copper rhodium telluride CuRhTe<sub>4</sub> (P2/m, #10) by r2SCAN+rVV10 (remark: metallic, and in good metals electrons carry most of the heat) -> Pugh's ratio B/G 1.46, P-wave velocity V<sub>P</sub> 3.26 km s⁻¹, shear sound velocity 1.95 km s⁻¹, Debye sound velocity v<sub>D</sub> 2.16 km s⁻¹, Θ<sub>D</sub> 220 K, minimum lattice thermal conductivity κ<sub>min</sub> 0.47 W/(m K)
VFePdPt intermetallic (I-4m2, #119) by r²SCAN -> interband part of Im ε(ω) at a photon energy of 3 eV 23, interband part of Im ε(ω) at a photon energy of 5 eV 7.0
Y<sub>4</sub>Mg<sub>3</sub>In intermetallic (R-3m, #166) by r²SCAN -> shortest Y–Mg bond length 3.23 Å, shortest Y–In bond length 3.26 Å
In<sub>3</sub>O<sub>2</sub>F<sub>5</sub> (Pnma, #62) by r²SCAN -> compression modulus 123 GPa